First-principles data

Task: estimate the r2SCAN meta-GGA result for an In atom (bonded to 5 O; 3.87 Å from the defect) at an O vacancy holding one H (charge +1; as H on metal; the missing O was bonded to 3 In; nearest metals In at 2.0 Å, In at 2.3 Å, In at 2.3 Å, Zn at 3.0 Å and In at 3.4 Å) in non-crystalline In-Zn oxide of metal composition In:Zn = 5:1 (remark: such values missed their lab check, which had only other elements; a learned potential made the glass).
Answer: quadrupole coupling C_Q of ¹¹⁵In 169 MHz and field-gradient asymmetry η 0.23

Q: What does LAK on r2SCAN geometries give for an In atom (bonded to 6 O; 3.72 Å from the defect) at an O vacancy (charge 0; the missing O was bonded to 4 In; nearest metals In at 1.7 Å, In at 2.2 Å, In at 2.4 Å, In at 2.8 Å and In at 3.3 Å) in amorphous In-Ga oxide (In:Ga = 3:1) (remark: such values missed their lab check, which had only other elements; a learned potential made the glass; it may ionize in a larger cell)?
A: The quadrupole coupling C_Q of ¹¹⁵In is -208 MHz.

Task: estimate the HSE06 on r2SCAN geometries result for an In atom (bonded to 5 O at 2.08 to 2.32 Å) (the lower in coupling of 2 such) in amorphous 5:1:3 indium-gallium-zinc oxide (defect-free, quenched sample 6) (remark: such values missed their lab check, which had only other elements; a learned potential made the glass).
Answer: quadrupole coupling C_Q of ¹¹⁵In 243 MHz

Q: What does r2SCAN meta-GGA give for an In atom (bonded to 6 O; 3.96 Å from the defect) at interstitial H (charge +1; as a hydroxyl; nearest metals In at 2.6 Å, In at 2.7 Å, In at 3.1 Å, In at 3.3 Å and In at 3.4 Å) in a-In₂O₃ (remark: such values missed their lab check, which had only other elements; a learned potential made the glass; includes a lasting rearrangement of the glass)?
A: The quadrupole coupling C_Q of ¹¹⁵In is -183 MHz and the field-gradient asymmetry η is 0.77.

Task: estimate the HSE06 on r2SCAN geometries result for an In atom (bonded to 4 O; to 5 O without the defect; 2.61 Å from the defect) at interstitial H (charge +1; as a hydroxyl; nearest metals In at 2.6 Å, In at 2.7 Å, Ga at 2.7 Å, In at 2.8 Å and In at 3.0 Å) in amorphous 2:1:2 indium-gallium-zinc oxide (remark: such values missed their lab check, which had only other elements; a learned potential made the glass; the sign means little, as η is near 1).
Answer: quadrupole coupling C_Q of ¹¹⁵In -190 MHz

Task: estimate the LAK on r2SCAN geometries result for an In atom (bonded to 5 O; 3.29 Å from the defect) at an O vacancy holding one H (charge +1; as H on metal; the missing O was bonded to 2 In, 1 Ga and 1 Zn; nearest metals Zn at 2.0 Å, In at 2.2 Å, In at 2.3 Å, Ga at 2.5 Å and In at 3.3 Å) in amorphous 1:2:1 indium-gallium-zinc oxide (remark: such values missed their lab check, which had only other elements; a learned potential made the glass).
Answer: quadrupole coupling C_Q of ¹¹⁵In -105 MHz

Q: What does HSE06 on r2SCAN geometries give for an In atom (bonded to 6 O at 2.05 to 2.34 Å) in amorphous In-Ga-Zn oxide (In:Ga:Zn = 3:1:1) (defect-free, quenched sample 7) (remark: such values missed their lab check, which had only other elements; a learned potential made the glass)?
A: The quadrupole coupling C_Q of ¹¹⁵In is -312 MHz.

Q: What does r2SCAN meta-GGA give for an In atom (bonded to 6 O; 3.83 Å from the defect) at an O vacancy with one H 2.8 Å away (charge -1; as H on metal; the missing O was bonded to 2 In and 2 Ga; the metals nearest to the vacant site are In at 1.8 Å, Ga at 1.9 Å, In at 2.2 Å, Ga at 2.5 Å and Ga at 3.6 Å) in non-crystalline In-Ga oxide of metal composition In:Ga = 2:1 (remark: such values missed their lab check, which had only other elements; a learned potential made the glass; metals trap two of the electrons, and in HSE06 such forms are almost never as stable as charge +1; includes a lasting rearrangement of the glass)?
A: The quadrupole coupling C_Q of ¹¹⁵In is -235 MHz and the field-gradient asymmetry η is 0.56.

Task: estimate the r2SCAN meta-GGA result for an In atom (bonded to 6 O; 3.73 Å from the defect) at an O vacancy with one H 3.5 Å away (charge -1; as H on metal; the missing O was bonded to 2 In and 1 Ga; the metals nearest to the vacant site are In at 1.7 Å, In at 1.8 Å, In at 2.1 Å, In at 3.0 Å and In at 3.6 Å) in amorphous In-Ga-Zn oxide (In:Ga:Zn = 4:1:1) (remark: such values missed their lab check, which had only other elements; a learned potential made the glass; it may ionize in a larger cell; metals trap two of the electrons, and in HSE06 such forms are almost never as stable as charge +1).
Answer: quadrupole coupling C_Q of ¹¹⁵In -134 MHz and field-gradient asymmetry η 0.69

Task: estimate the HSE06 on r2SCAN geometries result for an In atom (bonded to 5 O; 2.75 Å from the defect) at interstitial H (charge +1; as a hydroxyl; nearest metals Zn at 2.4 Å, Zn at 2.5 Å, Zn at 2.6 Å, In at 2.7 Å and Zn at 3.0 Å) in non-crystalline In-Zn oxide of metal composition In:Zn = 1:2 (remark: such values missed their lab check, which had only other elements; a learned potential made the glass).
Answer: quadrupole coupling C_Q of ¹¹⁵In 188 MHz

Q: What does HSE06 on r2SCAN geometries give for an In atom (bonded to 6 O; 2.97 Å from the defect) at interstitial H (charge -1; as H on metal; nearest metals In at 1.8 Å, In at 1.9 Å, In at 2.7 Å, In at 3.0 Å and Zn at 3.2 Å) in amorphous In-Ga-Zn oxide (In:Ga:Zn = 3:2:1) (remark: such values missed their lab check, which had only other elements; a learned potential made the glass; usually not the lowest form at this charge)?
A: The quadrupole coupling C_Q of ¹¹⁵In is 208 MHz.

Q: What does LAK on r2SCAN geometries give for an In atom (bonded to 6 O; 2.36 Å from the defect) at an O vacancy (charge +2; the missing O was bonded to 3 In and 1 Ga; nearest metals In at 2.4 Å, In at 2.4 Å, Ga at 2.5 Å, In at 2.6 Å and Ga at 3.1 Å) in non-crystalline In-Ga oxide of metal composition In:Ga = 1:1 (remark: such values missed their lab check, which had only other elements; a learned potential made the glass; includes a lasting rearrangement of the glass; the sign means little, as η is near 1)?
A: The quadrupole coupling C_Q of ¹¹⁵In is 326 MHz.

Task: estimate the HSE06 on r2SCAN geometries result for an In atom (neighbours O at 2.09, 2.11, 2.19, 2.25, 2.26 and 2.37 Å; nearest metal Zn at 3.05 Å; 3.0 Å from the defect) at interstitial H (charge +1; as a hydroxyl; nearest metals Zn at 2.5 Å, In at 2.8 Å, In at 2.9 Å, In at 2.9 Å and In at 3.0 Å) in amorphous 10:1:1 indium-gallium-zinc oxide (remark: such values missed their lab check, which had only other elements; a learned potential made the glass).
Answer: quadrupole coupling C_Q of ¹¹⁵In -169 MHz and field-gradient asymmetry η 0.52

Task: estimate the r2SCAN meta-GGA result for an In atom (bonded to 5 O; 2.20 Å from the defect) at an O vacancy (charge +2; the missing O was bonded to 1 In and 2 Zn; nearest metals Zn at 2.0 Å, In at 2.2 Å, Zn at 2.4 Å, Ga at 2.7 Å and Ga at 2.7 Å) in a-InGaZnO₄ (remark: such values missed their lab check, which had only other elements; a learned potential made the glass; the sign means little, as η is near 1).
Answer: quadrupole coupling C_Q of ¹¹⁵In 259 MHz and field-gradient asymmetry η 0.99

Task: estimate the r2SCAN meta-GGA result for an In atom (with a share of the trapped electrons; neighbours O at 2.12, 2.14, 2.21, 2.21 and 2.38 Å; nearest metal In at 2.81 Å; 4.39 Å from the defect) at interstitial H (charge -1; as a hydroxyl; nearest metals In at 2.4 Å, In at 2.5 Å, In at 2.6 Å, Zn at 2.6 Å and In at 2.9 Å) in non-crystalline In-Zn oxide of metal composition In:Zn = 2:1 (remark: such values missed their lab check, which had only other elements; a learned potential made the glass; the structure isn't a minimum in HSE06; it may ionize in a larger cell; metals trap two of the electrons, and in HSE06 such forms are almost never as stable as charge +1; includes a lasting rearrangement of the glass).
Answer: quadrupole coupling C_Q of ¹¹⁵In 122 MHz and field-gradient asymmetry η 0.15

Q: What does HSE06 on r2SCAN geometries give for an In atom (bonded to 5 O; 3.86 Å from the defect) at an O vacancy (charge +2; the missing O was bonded to 1 In and 2 Ga; nearest metals In at 1.8 Å, Ga at 2.2 Å, Ga at 2.5 Å, In at 3.2 Å and Ga at 3.5 Å) in amorphous 1:4:1 indium-gallium-zinc oxide (remark: such values missed their lab check, which had only other elements; a learned potential made the glass; includes a lasting rearrangement of the glass)?
A: The quadrupole coupling C_Q of ¹¹⁵In is 271 MHz.

Q: What does r2SCAN meta-GGA give for an In atom (bonded to 4 O; to 5 O without the defect; 2.36 Å from the defect) at an O vacancy (charge 0; the missing O was bonded to 2 In, 1 Ga and 1 Zn; nearest metals Zn at 1.6 Å, Ga at 1.7 Å, In at 2.4 Å, In at 2.6 Å and In at 3.5 Å) in amorphous 2:3:1 indium-gallium-zinc oxide (remark: such values missed their lab check, which had only other elements; a learned potential made the glass)?
A: The quadrupole coupling C_Q of ¹¹⁵In is -299 MHz and the field-gradient asymmetry η is 0.64.

Task: estimate the LAK on r2SCAN geometries result for an In atom (bonded to 6 O; 2.91 Å from the defect) at interstitial H (charge -1; as a hydroxyl; nearest metals Zn at 2.6 Å, In at 2.7 Å, Ga at 2.8 Å, In at 2.9 Å and In at 2.9 Å) in amorphous 5:1:6 indium-gallium-zinc oxide (remark: such values missed their lab check, which had only other elements; a learned potential made the glass; it may ionize in a larger cell; metals trap two of the electrons, and in HSE06 such forms are almost never as stable as charge +1).
Answer: quadrupole coupling C_Q of ¹¹⁵In 194 MHz

Q: What does LAK on r2SCAN geometries give for an In atom (with a share of the trapped electrons; neighbours O at 2.13, 2.17, 2.23 and 2.39 Å; nearest metal Zn at 3.05 Å; 1.87 Å from the defect) at an O vacancy (charge 0; the missing O was bonded to 3 In; nearest metals In at 1.9 Å, In at 1.9 Å, In at 2.3 Å, Zn at 3.5 Å and Zn at 3.5 Å) in amorphous 3:1:2 indium-gallium-zinc oxide (remark: such values missed their lab check, which had only other elements; a learned potential made the glass)?
A: The quadrupole coupling C_Q of ¹¹⁵In is -149 MHz and the field-gradient asymmetry η is 0.27.